formula & symmetry & theory & splitting of the top two valence bands [eV] \\
\hline
BaCa2(PO4)2 & R-3 & r2SCAN meta-GGA & 0.00 \\
K$_2$Ag$_4$S$_3$ (potassium silver sulfide) & C2/m, monoclinic & r2SCAN meta-GGA & 0.20 \\
NaHSe2 & P1 & r2SCAN meta-GGA & 0.05 \\
C$_8$H$_4$O$_8$Pb$_2$ & P$\bar{1}$, triclinic & r2SCAN+rVV10 & 0.01 \\